According to r2SCAN, Al2V3S6 (space group P-31c) has a total magnetic moment per atom of 0.0 μB per atom.

According to r²SCAN+rVV10, K2HgSnTe4 (space group I-42m, #121) has a total magnetic moment per atom of 0.0 μB per atom.

At the the RPA on formation and cohesion (on r²SCAN's orbitals) level, Ni$_2$Be$_3$B (nickel beryllium boride) (space group P6$_3$/mmc) shows a RPA formation energy of -0.26 eV atom⁻¹ and an E$_{coh}$ (RPA) of 4.21 eV atom⁻¹.

According to r2SCAN, BaMo$_2$O$_6$ (barium molybdenum oxide) (space group P2$_1$2$_1$2$_1$) has a formation energy of -2.4 eV atom⁻¹.